| Crystal | Space group | Case | Functional | Substitution energy [eV] |
|---|---|---|---|---|
| TiAlN₂ | I4̄2d | substitutional gallium on the aluminum site, 1 of 8 replaced | DFT-PBEsol | 1.9 |